First-principles data

Ga6TeSe2S3, sheet; DFT (PBE) (remark: doubtful: the cell and its end members may not have kept one structure); alloy formation energy referenced to the corresponding Ga2SeS and Ga2TeS sheets -2.928 meV/atom